Computed values

DFT (PBEsol) predicts that CoNiB2 [Pmn2_1, No. 31] has a density of states N(E) averaged over approximately EF ± 0.2 eV of 0.454 states/eV per atom.

DFT (PBEsol) gives PbZnTe2 [R-3m, No. 166] a density of states N(E) averaged over approximately EF ± 0.2 eV of 0.207 states/eV per atom and a mean carrier speed at the Fermi energy of 6.067 10⁵ m/s.

TPSS predicts that VFe2Hf [Fm-3m] has a density of states N(E) averaged over approximately EF ± 0.2 eV of 0.862 states/eV per atom, a mean carrier speed at the Fermi energy of 2.805 10⁵ m/s, a spin polarization near EF of 62.38 % and a maximum site-projected spin moment of 0.872 μB.

PW91 predicts that Co6Cd2CN [P4/mmm, No. 123] has a density of states N(E) averaged over approximately EF ± 0.2 eV of 1.026 states/eV per atom, a spin polarization near EF of -41.73 % and a maximum site-projected spin moment of 1.111 μB.

vdW-DF-cx gives NbWSi4 [Amm2] a density of states N(E) averaged over approximately EF ± 0.2 eV of 0.586 states/eV per atom.

DFT (PBEsol) predicts that TiAl (titanium aluminide) [C2/m, No. 12] has a density of states N(E) averaged over approximately EF ± 0.2 eV of 0.647 states/eV per atom.

DFT (PBE) gives MgPdF4 [Cmmm, No. 65] (+1% biaxial strain in the (010) plane) a density of states N(E) averaged over approximately EF ± 0.2 eV of 0.891 states/eV per atom, a strain energy of 1.228 meV/atom and an avg. in-plane stress (+ = tension) of 1.704 GPa.

DFT-LDA gives MgGe2SnTe5 [P3m1, No. 156] (-0.5% uniaxial strain along [0001]) a density of states N(E) averaged over approximately EF ± 0.2 eV of 0.595 states/eV per atom.